First-principles data

Task: estimate the SevenNet-0 (machine-learned potential) result for In2Ga3As2Sb3 in Imm2.
Answer: V/N 29.8 Å³/atom

Q: What does SevenNet-l3i5 (machine-learned potential) give for GaHg2PtGd4 in Pmmm, No. 47 (uniaxial strain ε = -2.25% along [010])?
A: The lowest Γ-point phonon frequency excluding acoustic modes (imaginary reported as negative) is 14.01 cm-1.

Q: What does r2SCAN give for Co5Ga4Al in P4/mmm (-0.75% uniaxial strain along [110]) (remark: doubtful: the average over energy may be far from the value at the Fermi level itself, and can even change the other way)?
A: The electronic DOS in a window of about ±0.2 eV centered on the Fermi energy is 0.547 states/eV per atom.

Q: What does PBEsol give for AlRu2Y3 in P4/mmm, No. 123?
A: The electronic DOS in a window of about ±0.2 eV centered on the Fermi energy is 0.534 states/eV per atom, the VRH shear modulus G is 45.50 GPa, the VRH-averaged elastic modulus E is 118.1 GPa, the C11 is 176.0 GPa, the C12 is 64.29 GPa and the C13 is 69.18 GPa.

Q: What does HSE06+D3(BJ) give for C2N4O4S3 in C2/c, No. 15 (at 4.5 GPa)?
A: The lowest Γ-point phonon frequency excluding acoustic modes (imaginary reported as negative) is 60.23 cm-1.

Q: What does HSE06+D3 give for C6H10Br2N2Pt in P21/c (at 4 GPa)?
A: The calculated lowest direct band-gap energy E_dir is 3.564 eV.

Task: estimate the WC result for SnCo7 in Fm-3m, No. 225 (remark: doubtful: it includes the strain energy of another functional's geometry).
Answer: E_f 0.13 eV atom⁻¹

Task: estimate the PET-MAD-S 1.6 (machine-learned potential) result for K2CdSiSe4 in I-42m.
Answer: V/N 32.2 Å³/atom

Task: estimate the r2SCAN result for Cu2SnSTe2 in P3m1.
Answer: V/N 21.4 Å³/atom

Q: What does r2SCAN give for K2Sn4SeS7 in P1 (+3% biaxial strain in the (010) plane)?
A: The calculated band gap is 2.01 eV.

Q: What does SCAN give for Zr2I4BrCl in Pm?
A: The calculated lowest direct band-gap energy E_dir is 0.429 eV.

Task: estimate the r2SCAN result for ScBN2 in C2/m, No. 12 (uniaxial strain ε = -2% along [100]).
Answer: unit-cell parameter a 10.93 Å, b lattice parameter 2.708 Å, unit-cell parameter c 5.548 Å, D_calc 3.755 g/cm3, average nearest-neighbor distance 1.634 Å and shortest bond length from N to its first coordination sphere 1.404 Å

Task: estimate the PET-OMat-S (machine-learned potential) result for ZrSn2 in I41/amd.
Answer: VRH shear modulus G 37.38 GPa, VRH-averaged elastic modulus E 96.43 GPa, C11 120.1 GPa, C12 75.29 GPa, C13 50.17 GPa and C33 104.7 GPa

Task: estimate the r2SCAN result for Ag3InGa2Se6 in C2/m (+4.5% uniaxial strain along [100]).
Answer: unit-cell parameter a 6.953 Å and D_calc 6.739 g/cm3

Q: What does PBEsol give for FeRu2Co in P4/mmm, No. 123?
A: The V/N is 11.7 Å³/atom.

Q: What does rev-vdW-DF2 give for MgSb4Te7 in P-3m1, No. 164 (remark: doubtful: the gap is so narrow that the bands may be crossed or inverted)?
A: The calculated lowest direct band-gap energy E_dir is 0.099 eV.

Q: What does r2SCAN give for Ba2NaO6At in Fm-3m, No. 225 (uniaxial strain ε = -2.4% along [001])?
A: The energy difference ΔE with respect to the unstrained lattice is 4.249 meV per atom and the uniaxial tensile stress (negative in compression) is -3.638 GPa.

Task: estimate the r2SCAN result for Bi2Yb4O in I4/mmm, No. 139 (remark: 4f levels left out).
Answer: hole effective mass (harmonic mean over directions) 0.170 m₀ and 50th-percentile optical transition energy 3.796 eV

Q: What does B3PW91 give for Ba4NiTaO8 in Cmmm?
A: The net magnetic moment μ is 0.07 μB/atom.

Q: What does vdW-DF-C09 give for MoAg2Br6 in R-3, No. 148?
A: The calculated band gap is 0.00 eV.

Q: What does RPA@r2SCAN give for SrBaSbI in R3m, No. 160?
A: The E_f is -1.65 eV atom⁻¹.

Q: What does HSE06 give for CdZn3Mg4S8 in C2, No. 5?
A: The E_f is -1.21 eV atom⁻¹.

Q: What does r2SCAN give for TaSnO3 in C2, No. 5 (under biaxial strain of +0.8% in the (100) plane)?
A: The unit-cell parameter a is 5.294 Å, the b lattice parameter is 9.259 Å, the unit-cell parameter c is 7.111 Å, the D_calc is 6.824 g/cm3, the average nearest-neighbor distance is 2.037 Å and the shortest bond length from Ta to its first coordination sphere is 1.933 Å.

Task: estimate the EV93 result for RbLiZnTe2 in I-4m2 (remark: doubtful).
Answer: hole effective mass (harmonic mean over directions) 0.561 m₀

Q: What does PBEsol give for CdKPS4 in I-4, No. 82 (remark: doubtful)?
A: The hole effective mass (harmonic mean over directions) is 2.825 m₀.

Q: What does BEEF-vdW give for Sc2Sb2S3Te3 in P2/m, No. 10?
A: The V/N is 29.4 Å³/atom.

Task: estimate the r2SCAN result for Co9TaHf2 in R-3m, No. 166 (under biaxial strain of +1.5% in the (0001) plane).
Answer: (0001) out-of-plane strain -1.120 %

Task: estimate the PBEsol result for Bi2ZnHf6 in P-62m, No. 189.
Answer: electronic DOS in a window of about ±0.2 eV centered on the Fermi energy 0.423 states/eV per atom

Task: estimate the mBEEF result for B2CO in I-42d, No. 122.
Answer: V/N 6.4 Å³/atom

Task: estimate the MACE-MPA-0 (machine-learned potential) result for AlPO2Se2 in P1, No. 1 (remark: without LO-TO splitting).
Answer: highest-frequency Γ mode without LO–TO splitting 958 cm-1

Q: What does r2SCAN give for Sn2Cu2Te3 in P2_1/c, No. 14 (at 1 GPa)?
A: The electronic DOS in a window of about ±0.4 eV centered on the Fermi energy is 0.261 states/eV per atom.

Q: What does PBEsol give for Fe2AlGe in I4/mmm?
A: The calculated band gap is 0.00 eV.